First-principles data

* gaseous Pt(CH2CHCH2)(CH3S): ωB97X-D3(BJ) dipole moment μ 3.51 D
* cubic In₂O₃ (space group Ia-3) in which Ta replaces 1.56% of the In atoms (4.8×10²⁰ cm⁻³), periodically repeated neutral dopants, site with 6 O neighbors and point symmetry 2, r2SCAN lattice constants of the pristine host, no SOC: TASK on r2SCAN geometries (remark: the same calculation in HSE06 missed its lab check; another form is close in energy, and other methods may prefer it) band-filling shift of the absorption edge for as many electrons in the rigid bands of the dopant-free host 1.128 eV, electron optical mass (pristine host, rigid-band model, same carrier concentration) 0.397 mₑ, ħω_p (unscreened, undoped host in the RBA, equal electron density) 1.82 eV
* near-interface C vacancy at nitrided SiO₂ on the polar faces of 4H-SiC, 5.8 Å into the 4H-SiC from interface 2, the C face, (000-1), of 4H-SiC against nitrided SiO2, at a site bonded to 4 Si: hybrid DFT (HSE06) (remark: one site in one model; this method missed its lab check) Franck–Condon level for +1 → 0 above the valence band top of 4H-SiC 2.32 eV, reorganisation energy released in charge state 0 after vertical charge transition from +1 0.68 eV, Franck–Condon level for 0 → +1 above the valence band top of 4H-SiC 0.93 eV, reorganisation energy released in charge state +1 after vertical charge transition from 0 0.72 eV, mass-weighted atomic displacement on charge capture or emission, ΔQ (+1/0) 2.2 amu^½ Å
* CH₂CHCH* → C₂H₂* + CH₂* on Al-terminated Ni₂Al₃(101̄1): r2SCAN+rVV10//rev-vdW-DF2 (remark: the same calculation in rev-vdW-DF2 missed its lab check) intrinsic activation energy of the surface step, from the adsorbed reactant 1.10 eV
* WF₆ on GaN(0001) covered by Cl at three-quarters of a monolayer, counted per top Ga atom, adsorbed as the whole molecule, 0.95 per square nanometre: HSE06-D3//r2SCAN+rVV10 (remark: not checked against measurements; the slab has an unscreened polarization field) adsorption energy (negative if bound) -0.32 eV
* amorphous Ga-Zn mixed oxide with a molar Ga-to-Zn ratio of 5:1, O atom (bonded to 3 Ga and 1 Zn; to 2 Ga and 1 Zn without the defect; 3.37 Å from the defect) at an O vacancy with one H 2.1 Å away (charge -1; as H on metal; the missing O was bonded to 3 Ga; the metals nearest to the vacant site are Ga at 1.5 Å, Ga at 1.7 Å, Ga at 2.5 Å, Ga at 3.5 Å and Zn at 3.5 Å): DFT (r2SCAN) (remark: not checked against measurements; a learned potential made the glass; metals trap two of the electrons; without the cell's charged background, about 0.2 eV higher per unit of positive charge; with the core hole its sign may differ) O 1s BE shift (initial state only) vs. mean O BE of the defect-free film 0.27 eV, O 1s binding energy shift in the initial-state approximation, relative to the same atom without the defect 0.23 eV
* amorphous In-Ga-Zn oxide (In:Ga:Zn = 1:2:1), Ga atom (bonded to 4 O; 3.97 Å from the defect) at an O vacancy holding one H (charge +1; as H on metal; the missing O was bonded to 1 In and 2 Ga; nearest metals Ga at 1.9 Å, In at 2.1 Å, Ga at 2.4 Å, Zn at 2.8 Å and In at 3.6 Å): DFT (r2SCAN) (remark: not checked against measurements; a learned potential made the glass; without the cell's charged background, about 0.2 eV higher per unit of positive charge; with the core hole its sign may differ) Ga 1s BE shift (initial state only) vs. mean Ga BE of the defect-free film -0.08 eV, Ga 1s binding energy shift in the initial-state approximation, relative to the same atom without the defect 0.08 eV
* elementary step Cu(hfac)(cod)* → Cu(cyclo[CH₂CH₂CHCHCH₂CHCHCH])(hfac)* + H* on θ-CuAl₂(001) (Al termination) precovered with 1.6 CH₃CH(CH₂)CH₃/nm², 1.83 nm² cell, cod: 1,5-cyclooctadiene, hfac: hexafluoroacetylacetonate: r2SCAN+rVV10//rev-vdW-DF2 (remark: the same calculation in rev-vdW-DF2 missed its lab check on clean surfaces' barriers; the layer has a lower arrangement that the search missed; the clean surface's value is doubtful; it binds differently on the clean surface) transition-state destabilization relative to the clean surface, both energies referenced to the gas (positive = less stable) -0.29 eV
* MgO, Os_Mg defect, charge +1, spin 1/2, about D4h symmetry, nucleus: O with 6 Mg at 2.07 to 2.11 Å, 4.69 Å from the atom with the most spin, mean of 8 alike: r2SCAN on HSE06 geometries (remark: in a test radical the isotropic part was over 25% off the all-electron value) isotropic hyperfine interaction with the oxygen-17 nucleus -0.70 MHz, electron–nuclear dipolar coupling constant T for ¹⁷O (A∥ = A_iso + 2T) -0.31 MHz
* β-Si₃N₄ (0001) with surface densities of 6.0 nm⁻² for NH₂ and 6.0 nm⁻² for NH, N atom (in a molecule with no bond to the surface; bonded to 2 C and Zr; accepting an H bond from N; one of 4 alike) of intact adsorbed Zr(NMe2)4, at a coverage of 0.67/nm²: r2SCAN+rVV10 bond distance R(N–C) 1.45 angstrom, bond distance R(N–Zr) 2.06 angstrom, H···A hydrogen-bond length (accepted from N) 2.33 angstrom, vertical position with respect to the top non-H surface atom prior to adsorption 3.0 angstrom
* anatase TiO₂, substitutional vanadium on the titanium site, charge -1, spin 1, about C2v symmetry, nucleus: V with 6 O at 1.93 to 2.07 Å, part of the defect and with the most spin: DD-PBE0 on HSE06 geometries (remark: transition-metal guests' couplings missed their lab check; the orbital term is left out, and may be large) Fermi contact contribution to the ⁵¹V hyperfine coupling -127 MHz, b(⁵¹V) (A∥ = a + 2b) 51.2 MHz
* gaseous triplet PtO(PF3)3: ωB97X-D3(BJ) (remark: a species has a lower, rearranged form; a species is a high-lying triplet, not what would really form) dipole moment μ 2.17 D
* amorphous In-Zn oxide (In:Zn = 1:5), O atom (bonded to 4 Zn; 3.12 Å from the defect) at interstitial H (charge +1; as a hydroxyl; nearest metals Zn at 2.3 Å, Zn at 2.4 Å, Zn at 2.6 Å, Zn at 2.7 Å and Zn at 2.8 Å): DFT (r2SCAN) (remark: such values missed their lab check; a learned potential made the glass; includes a lasting rearrangement of the glass) ¹⁷O quadrupole coupling constant (C_Q) 2.61 MHz, quadrupolar asymmetry 0.30
* CH2OH adsorbed on Al/Cu-terminated η2-CuAl(001) (axes b < c < a): rev-vdW-DF2 (remark: this method missed its lab check) reaction energy to form it from the gases CH₄, H₂O and H₂ 0.33 eV
* SiCl₄* dissociation to SiCl₃* + Cl* on the (100) face of Ni-terminated δ-Ni₂Si, axes chosen so that b < a < c, carrying 7.6 O per nm², slab area 1.05 × 10⁻¹⁴ cm² per cell: harmonic transition-state theory on optB88-vdW//rev-vdW-DF2 (remark: the same calculation in rev-vdW-DF2 missed its lab check on clean surfaces' barriers; the layer has a lower arrangement that the search missed; the surface itself rearranges; counts from the reactant's rearranged layer; may include a further rebuilding of the surface; any barrier to entering the layer is left out) base-10 logarithm of the reaction probability per incident gas molecule at 300 °C, if not blocked by the layer -4.0
* orthorhombic TiSi₂ (Cmcm), Cd in solid solution, Δμi ≤ 0 and vacancy E_f ≥ 0 as the only bounds on the rich limits, no limits from other compounds: RPBE on r2SCAN geometries (remark: the same calculation in r2SCAN missed its lab check) equilibrium activation energy for diffusion by the Si vacancy mechanism, relative to its most stable site (Ti-rich limit) 0.69 eV, activation energy for Si-vacancy-mediated diffusion at equilibrium under Si-rich conditions, referenced to the most stable site 1.38 eV
* Si-terminated RhSi(011) (MnP type) with subsurface interstitial N, axes b < a < c, weakest-bound N of an adlayer of 10.1 atoms/nm² (8 per cell) moved into its most stable site no more than 2.15 Å below the surface, other N atoms left on the surface: rev-vdW-DF2 (remark: a whole plane shifted sideways, so it may depend on the slab's size; in this small cell a structure with slid planes lies lower) frequency ν of the softest of the three localized N modes with the host held fixed 399 1/cm, wavenumber ν̃ of the second highest of three localised nitrogen vibrations in a static lattice 585 1/cm, highest of the three vibrational frequencies of N (host atoms fixed) 774 1/cm
* AlAs, O_As defect, charge +1, C3v symmetry, local vibrational mode: the 2nd highest of 5: DFT (r2SCAN) (remark: the structure may be metastable in r2SCAN; may lie within the host's longitudinal optical band) harmonic vibrational frequency 411 1/cm, vibrational wavenumber in the harmonic approximation using a cell with 64 sites and a single k point 412 1/cm
* monoclinic HfO2 (P21/c), Al on Hf's site next to a vacancy of O, on the O site with 3 Hf neighbours at a mean 2.08 Å, net spin 1 μB at charge 0 and 0 μB at charge -1, in a metastable form at charge -1: hybrid DFT (HSE06) (remark: such values missed their lab check) Franck–Condon shift dFC in charge state 0, from the geometry of charge state -1 1.10 eV, SHR in charge state 0, from the geometry of charge state -1 35, effective phonon energy ħΩ in charge state 0, along the 0/-1 configuration coordinate 26 meV, Franck–Condon shift dFC in charge state -1, from the geometry of charge state 0 0.94 eV, SHR in charge state -1, from the geometry of charge state 0 31, effective phonon energy ħΩ in charge state -1, along the 0/-1 configuration coordinate 24 meV
* aqueous cleavage of the Si-N bond of SiCl(OH)2-NHSiH3 (a cluster model of nitride with leftover Cl) by HF with H3PO4, 3 additional explicit water molecules, 1 M preassociated etchant, associative pathway: r2SCAN-D4/SMD//B3LYP-D4 (remark: this method missed its lab check; ωB97M-V's Si-N barriers are far below those from measured etch rates) ΔG‡ at 25 °C (maximum rise in G from the reactants or any prior minimum) 46.1 kJ/mol, log₁₀(k_TST/s⁻¹) per bond (25 °C, [preassociated etchant] = 1 M) 4.7
* bulk AlP (F-43m) in which 1.56% of the aluminum sites are occupied by zinc (impurity density 3.8×10²⁰ cm⁻³), neutral dopants on a regular lattice, r2SCAN cell of the dopant-free crystal, SOC off: LAK on r2SCAN geometries (remark: the same calculation in HSE06 missed its lab check) m_opt (pristine host, rigid-band model, equal hole density) 0.660 mₑ, unscreened plasmon energy of the undoped host at matched hole density in the rigid-band approximation (RBA) 0.891 eV
* bare diamond(001) (2×1) surface, neutral Ge atom on C's site, slab model with a 1.01 nm² lateral cell: r2SCAN+rVV10 (remark: its electronic state is in doubt) average bond distance ⟨r⟩ to the surrounding host atoms for Ge in the second atomic plane 1.87 angstrom, mean Ge–host bond length in the third atomic layer (between the dimer rows) 1.81 angstrom
* free-standing (1̄11) slab of monoclinic (P21/c) Hf₀.₅Zr₀.₅O₂ with 6 cation layers, Hf and Zr in alternate planes, 2×1 cell, bare, doped with 2 La for Hf and 1 O vacancy per 88 Å² cell, dopants in the outermost cation layer: r2SCAN on r2SCAN+rVV10 geometries (remark: the same calculation in r2SCAN+rVV10 missed its lab check) segregation energy relative to the film center (negative if favorable) -1.791 eV per La
* aqueous cleavage of the B-O bond of [B(OH)F2-OSiH3]⁻ (a cluster model of borosilicate glass) by HF with H3O⁺, 3 more H2O in the explicit shell, preassociated etchant at 1 mol/L, dissociative (bond breaks first): DLPNO-CCSD(T)/CBS//B3LYP-D4 plus ωB97M-V/SMD solvation (remark: this method missed its lab check) Gibbs energy change ΔG for forming the prereaction complex from the separated reactants at 25 °C -16.8 kJ/mol, G(product complex) − G(separated reactants) at 25 °C -33.6 kJ/mol
* a-Al₃O₃N, reaction Al-O + HCl → Al-Cl + H-O of one molecule with one Al-O bond, one bond chosen for product stability, 1.7 Å long, coordination 4 O at the attacked Al and 2 Al at the leaving O, angle at that O 166°: r2SCAN+rVV10 (remark: this method missed its lab check on reaction energies; a learned potential made the glass; other bonds change too; the search is unsure in glasses with a metal; the molecule falls apart with no barrier; the attacked bond doesn't fully break) ΔEr with respect to the isolated gas molecule and the empty glass host (exothermic if < 0) 0.11 eV
* bare Ag(111), band of the symmetric Si-C stretch of CH3 bonded to Si (one mode per cell) at the reacting site after the step SiMe3(NMe2) → SiMe3* + NMe2*, 1.2 nm² cell: r2SCAN+rVV10 (remark: such values missed their lab check in r2SCAN+rVV10; the product may have lower forms) harmonic frequency 606 1/cm, harmonic wavenumber after deuteration (H → D) 550 1/cm
* cubic HfN (Fm3̄m), Sb_N defect: DFT (r2SCAN) (remark: not checked against measurements) Sb impurity formation energy, referenced to bulk Sb and N₂ 10.39 eV
* a-SiC:H with 42 at.% H (modeled as Si₄₀C₄₄H₆₀), reaction Si-CH3 + CH3OH → Si-OCH3 + CH4 of one molecule with one Si-CH3 bond, barrier top at a typical 1.86 Å bond, attacked Si 4-fold coordinated by C, leaving C bound to 3 H and 1 Si at 107°, 113° and 114° to the bond: r2SCAN+rVV10 (remark: the glass is a bond-switching model) imaginary vibrational frequency with the remaining glass atoms frozen 947 1/cm, Si–C distance (attacked atom to leaving atom) 2.31 angstrom, distance of the molecule's oxygen atom from the attacked silicon atom 1.96 angstrom, distance between the O of the molecule and the transferred H 1.11 angstrom, distance between the leaving-group carbon and the transferring hydrogen 1.47 angstrom
* CdS (P63mc), wurtzite structure, in shear on (0001) along [1-100], other stresses relaxed: HSE06 on r2SCAN geometries (remark: the same calculation in r2SCAN missed its lab check) τ_ideal (est. at r2SCAN γ_peak) 3.33 GPa
* shorted thin-film capacitor of wurtzite-structured Al₀.₆₇Sc₀.₃₃N(0001) with Ti-terminated TiN(111) as top and bottom electrodes, 8 cation planes thick, ordered alloy with zigzag chains of the rarer cation, rock-salt TiN strained to fit the film, single domain, with Y in place of all the outermost cations at its top interface, polarized toward the top interface: r2SCAN+rVV10 (remark: not checked against measurements; the electrode is strained by up to 5.6%; an interface reacted) zero-field surface-normal polarization of the local structure at mid-thickness (layered hexagonal P6₃/mmc phase taken as P = 0) 109.3 μC/cm², electric flux density at the center of the film 110.2 μC/cm², mid-film ε⊥ (vs. bulk clamped to the film's in-plane lattice) 0.5 %
* ZnO (P63mc) with P on 2.78% of the Zn sites (1.2×10²¹ cm⁻³), periodic array of neutral dopants, at the undoped r2SCAN lattice, site symmetry m: DFT (r2SCAN) (remark: the same calculation in HSE06 missed its lab check; another form is close in energy, and other methods may prefer it) spin-orbit correction to the optical effective mass m*_opt in a rigid-band model of the pristine host at equal electron density 0.0 %
* trigonal Pt₂Al₃ (P3̄m1), suspended (011̄2)-oriented film, 0.42 nm in thickness,, 6-layer slab: DFT (r2SCAN) N(EF) 0.414 states/(eV atom)